AgAuZn4 (space group C2/m) was studied in r2SCAN meta-GGA, where its Ag 4d electron count per atom (filled states) equals 9.9, its silver 4d band centre (filled states only, Fermi level at zero) equals -5.50 eV, its Au 5d electron count per atom (filled states) equals 9.8, its gold 5d band centre (filled states only, Fermi level at zero) equals -5.25 eV, its Zn 3d electron count per atom (filled states) equals 10 and its zinc 3d band centre (filled states only, Fermi level at zero) equals -7.96 eV.
Within r2SCAN meta-GGA, Pd5Ag2 (space group R-3m) is found to have a Pd 4d electron count per atom (filled states) of 9.4, a palladium 4d band centre (filled states only, Fermi level at zero) of -2.15 eV, an Ag 4d electron count per atom (filled states) of 9.8 and a silver 4d band centre (filled states only, Fermi level at zero) of -4.26 eV.
Pt5Al2Ge (space group Pbam) was studied in r2SCAN meta-GGA, where its Ge 4p electron count per atom (filled states) equals 2.8 and its germanium 4p band centre (filled states only, Fermi level at zero) equals -5.63 eV.
La3Au4Zn4 (space group Immm) was studied in r2SCAN meta-GGA, where its La 5d electron count per atom (filled states) equals 2.4, its lanthanum 5d band centre (filled states only, Fermi level at zero) equals -2.42 eV, its La 4f electron count per atom (filled states) equals 0.2, its lanthanum 4f band centre (filled states only, Fermi level at zero) equals -1.91 eV, its Au 5d electron count per atom (filled states) equals 9.6 and its gold 5d band centre (filled states only, Fermi level at zero) equals -5.00 eV.
V4SiAs2 (space group I4/mcm) was studied in r2SCAN meta-GGA, where its V 3d electron count per atom (filled states) equals 4.0, its vanadium 3d band centre (filled states only, Fermi level at zero) equals -2.08 eV, its Si 3p electron count per atom (filled states) equals 3.0, its As 4s electron count per atom (filled states) equals 1.6, its arsenic 4s band centre (filled states only, Fermi level at zero) equals -11.87 eV and its As 4p electron count per atom (filled states) equals 3.8.
Within r2SCAN meta-GGA, Zr2Pt9In (space group P4/mmm) is found to have a Zr 4d electron count per atom (filled states) of 2.9, a zirconium 4d band centre (filled states only, Fermi level at zero) of -3.77 eV, a Pt 5d electron count per atom (filled states) of 9.0, a platinum 5d band centre (filled states only, Fermi level at zero) of -3.47 eV, an In 5s electron count per atom (filled states) of 1.2 and an indium 5s band centre (filled states only, Fermi level at zero) of -6.33 eV.
Within r2SCAN meta-GGA, La5Pt5Au2 (space group C2/m) is found to have a La 5d electron count per atom (filled states) of 2.1, a lanthanum 5d band centre (filled states only, Fermi level at zero) of -2.85 eV, a La 4f electron count per atom (filled states) of 0.2, a lanthanum 4f band centre (filled states only, Fermi level at zero) of -2.53 eV, a Pt 5d electron count per atom (filled states) of 9.0 and a platinum 5d band centre (filled states only, Fermi level at zero) of -3.18 eV.
Ba2ZrO3 (space group Immm) was studied in r2SCAN meta-GGA, where its Ba 5p electron count per atom (filled states) equals 5.9, its barium 5p band centre (filled states only, Fermi level at zero) equals -14.11 eV, its Zr 4d electron count per atom (filled states) equals 2.3, its zirconium 4d band centre (filled states only, Fermi level at zero) equals -3.71 eV, its O 2p electron count per atom (filled states) equals 5.1 and its oxygen 2p band centre (filled states only, Fermi level at zero) equals -4.85 eV.
Ag3MnCr8S16 (space group R3m) was studied in r2SCAN meta-GGA, where its Ag 4d electron count per atom (filled states) equals 9.7, its silver 4d band centre (filled states only, Fermi level at zero) equals -3.71 eV, its Mn 3d electron count per atom (filled states) equals 5.2, its manganese 3d band centre (filled states only, Fermi level at zero) equals -3.12 eV, its Cr 3d electron count per atom (filled states) equals 4.7 and its chromium 3d band centre (filled states only, Fermi level at zero) equals -2.19 eV.
Within r2SCAN+rVV10, K4SnGeSe6 (space group P1) is found to have a K 3p electron count per atom (filled states) of 6.0, a barycentre of the filled part of the K 3p band referenced to the valence band edge Ev of -12.98 eV, a Sn 5s electron count per atom (filled states) of 1.2, a barycentre of the filled part of the Sn 5s band referenced to the valence band edge Ev of -7.55 eV, a Sn 5p electron count per atom (filled states) of 2.1 and a Ge 4s electron count per atom (filled states) of 1.3.
Sn3SbTe4 (space group I4/mmm) was studied in r2SCAN+rVV10, where its Sn 5s electron count per atom (filled states) equals 1.9, its tin 5s band centre (filled states only, Fermi level at zero) equals -6.85 eV, its Sn 5p electron count per atom (filled states) equals 2.0, its Sb 5s electron count per atom (filled states) equals 1.9, its antimony 5s band centre (filled states only, Fermi level at zero) equals -9.24 eV and its Sb 5p electron count per atom (filled states) equals 3.0.
shandite (Ni3Pb2S2) was studied in r2SCAN meta-GGA, where its S 3p electron count per atom (filled states) equals 4.6 and its sulfur 3p band centre (filled states only, Fermi level at zero) equals -4.40 eV.
La2Pd6As3 (space group P-62m) was studied in r2SCAN meta-GGA, where its La 5d electron count per atom (filled states) equals 2.0, its lanthanum 5d band centre (filled states only, Fermi level at zero) equals -3.05 eV, its La 4f electron count per atom (filled states) equals 0.2, its lanthanum 4f band centre (filled states only, Fermi level at zero) equals -2.30 eV, its Pd 4d electron count per atom (filled states) equals 9.2 and its palladium 4d band centre (filled states only, Fermi level at zero) equals -3.26 eV.
Within r2SCAN meta-GGA, Mg2PtCu (space group Pmmm) is found to have a Pt 5d electron count per atom (filled states) of 9.4, a platinum 5d band centre (filled states only, Fermi level at zero) of -3.41 eV, a Cu 3d electron count per atom (filled states) of 9.9 and a copper 3d band centre (filled states only, Fermi level at zero) of -3.09 eV.
Within r2SCAN+rVV10, C18H14Te (space group C2/c) is found to have a Te 5p electron count per atom (filled states) of 3.6 and a barycentre of the filled part of the Te 5p band referenced to the valence band edge Ev of -3.26 eV.
Within r2SCAN meta-GGA, LiBa3Ru2O9 (space group Cmcm) is found to have a Ba 5p electron count per atom (filled states) of 5.9, a barycentre of the filled part of the Ba 5p band referenced to the valence band edge Ev of -11.31 eV, a Ru 4d electron count per atom (filled states) of 5.6, a barycentre of the filled part of the Ru 4d band referenced to the valence band edge Ev of -4.56 eV, an O 2p electron count per atom (filled states) of 5.0 and a barycentre of the filled part of the O 2p band referenced to the valence band edge Ev of -2.91 eV.
Within r2SCAN meta-GGA, Li2MnGeSe4 (space group Pmn21) is found to have a Mn 3d electron count per atom (filled states) of 5.3, a barycentre of the filled part of the Mn 3d band referenced to the valence band edge Ev of -2.44 eV, a Ge 4s electron count per atom (filled states) of 1.3, a barycentre of the filled part of the Ge 4s band referenced to the valence band edge Ev of -9.31 eV, a Ge 4p electron count per atom (filled states) of 2.2 and a Se 4p electron count per atom (filled states) of 4.8.
C2H3KN10O3 (space group P21/c) was studied in r2SCAN+rVV10, where its K 3p electron count per atom (filled states) equals 6.0, its barycentre of the filled part of the K 3p band referenced to the valence band edge Ev equals -10.78 eV, its C 2p electron count per atom (filled states) equals 2.0, its barycentre of the filled part of the C 2p band referenced to the valence band edge Ev equals -6.21 eV, its O 2p electron count per atom (filled states) equals 4.7 and its barycentre of the filled part of the O 2p band referenced to the valence band edge Ev equals -2.93 eV.
Within r2SCAN+U, CoSnTeO6 (space group P-31c) is found to have a Te 5s electron count per atom (filled states) of 0.7, a barycentre of the filled part of the Te 5s band referenced to the valence band edge Ev of -9.75 eV, a Te 5p electron count per atom (filled states) of 1.2, a barycentre of the filled part of the Te 5p band referenced to the valence band edge Ev of -5.56 eV, an O 2p electron count per atom (filled states) of 5.0 and a barycentre of the filled part of the O 2p band referenced to the valence band edge Ev of -2.79 eV.
Within r2SCAN+rVV10, hexagonal lanthanum chloride is found to have a La 5d electron count per atom (filled states) of 1.5, a La 4f electron count per atom (filled states) of 0.2, a barycentre of the filled part of the La 4f band referenced to the valence band edge Ev of -1.19 eV, a Cl 3p electron count per atom (filled states) of 5.4 and a barycentre of the filled part of the Cl 3p band referenced to the valence band edge Ev of -1.43 eV.
Within r2SCAN meta-GGA, Ti2Mn3Ga (space group P63/mmc) is found to have a Ga 4p electron count per atom (filled states) of 2.9 and a gallium 4p band centre (filled states only, Fermi level at zero) of -3.08 eV.
Within r2SCAN+rVV10, LiBiMgBr6 (space group P-31c) is found to have a Bi 6s electron count per atom (filled states) of 2.0, a barycentre of the filled part of the Bi 6s band referenced to the valence band edge Ev of -9.25 eV, a Bi 6p electron count per atom (filled states) of 2.0, a Br 4p electron count per atom (filled states) of 5.5 and a barycentre of the filled part of the Br 4p band referenced to the valence band edge Ev of -1.55 eV.
NiRuZnGe (space group Pmmm) was studied in r2SCAN meta-GGA, where its Ge 4s electron count per atom (filled states) equals 1.4, its germanium 4s band centre (filled states only, Fermi level at zero) equals -10.28 eV, its Ge 4p electron count per atom (filled states) equals 3.0 and its germanium 4p band centre (filled states only, Fermi level at zero) equals -5.12 eV.
Nb2MoPd (space group P4/mmm) was studied in r2SCAN meta-GGA, where its Nb 4d electron count per atom (filled states) equals 4.1, its niobium 4d band centre (filled states only, Fermi level at zero) equals -2.56 eV, its Mo 4d electron count per atom (filled states) equals 5.3, its molybdenum 4d band centre (filled states only, Fermi level at zero) equals -2.48 eV, its Pd 4d electron count per atom (filled states) equals 9.1 and its palladium 4d band centre (filled states only, Fermi level at zero) equals -3.88 eV.